[r²SCAN] monoclinic Ba2CuIn3 in No. 8: number of electrons in occupied 5p states per In atom = 2.6, DOS-weighted average of E − EF over occupied In 5p states = -1.91 eV
[r²SCAN shifted to the HSE06 gap] monoclinic Ca(NH2)2 in No. 14: n∞ = 1.66, high-frequency relative permittivity = 2.75, optical constant n at 589 nm = 1.68, Δn(λ → ∞) = 0.023, birefringence value (Δn) at λ = 589 nm = 0.025, Abbe's number = 42
[r²SCAN+U+rVV10] trigonal CsBaCrCl6 in No. 149: volume per atom = 35.3 Å³ per atom
[r²SCAN with spin–orbit coupling] hexagonal YZn3As3 in No. 194: spin splitting of the valence band = 0.00 meV, valence-band spin-splitting coefficient α = 0.00 eV Å, conduction-electron spin splitting = 0.00 meV, SOC-induced spin-splitting parameter α (conduction band) = 0.00 eV Å
[r²SCAN] orthorhombic Ta6CoRh5 in No. 71: EFG Vzz (Co) = -0.94 ×10²¹ V/m², cobalt electric field gradient (EFG) asymmetry parameter = 0.37, modulus of the cobalt nuclear quadrupole coupling e²Qq/h = 9.57 MHz, highest Co NQR frequency = 2.02 MHz
[r²SCAN] RuRhPt in I4mm: unscreened Drude plasma energy = 7.75 eV, minimum unscreened plasma energy over polarizations = 6.31 eV, Q_LSP (−ε′/ε″) at 633 nm = 0.87, solar absorptance αs (opaque) = 20 %, luminous transmittance of a 10 nm thick film = 10 %, bandwidth of hyperbolic dispersion = 0.00 eV
[r²SCAN] tetragonal Ba2Ga4SnGe3 in No. 115: 400–700 nm absorption cross section per volume of a sphere in water in the small-particle limit = 11 μm²/μm³, 700–1350 nm absorption cross section per volume of a sphere in water in the small-particle limit = 4.6 μm²/μm³
[r²SCAN] tetragonal Y5PdAl4 in No. 123: first-neighbor distance r(Y–Pd) = 3.04 Å, first-neighbor distance r(Y–Al) = 3.11 Å